DFT results

With DD-PBE0 on HSE06 geometries, we obtain for Sr on Hf's site next to Ta on Hf's site in HfZrO4 (Pc) (polar orthorhombic phase, Hf and Zr in alternate (001) planes, charge -2, spin 1/2, about C1 symmetry, nucleus: O with 2 Zr at 2.09 to 2.12 Å, 1 Ta at 2.14 Å and 1 Sr at 2.33 Å, 2.14 Å from the atom with the most spin) a ¹⁷O A$_{iso}$ of 1.58 MHz, an A$_{dip}$(¹⁷O) (A∥ = A$_{iso}$ + 2A_dip) of -3.60 MHz, an electric quadrupole interaction constant eQV_zz/h of O-17 of 2.27 MHz and an atomic spin population (Voronoi partitioning) of 0.038 electrons.